At the rev-vdW-DF2 level, YGa5N6 in C2/m (remark: doubtful: it includes the strain energy of another functional's geometry) shows a formation enthalpy of -0.41 eV atom⁻¹.

According to TPSS, orthorhombic Hf2TiMoSi4 in Pmmm, no. 47 (remark: doubtful: it includes the strain energy of another functional's geometry) has a formation enthalpy of -0.40 eV atom⁻¹.

At the PBEsol level, tetragonal ordered PbTi0.5Zr0.5O3 in P4/mmm, no. 123 shows a formation enthalpy of -2.45 eV atom⁻¹.

According to PET-OMat-S (machine-learned potential), monoclinic In4GaAlSb6 in Pm, no. 6 has a formation enthalpy of -0.11 eV atom⁻¹.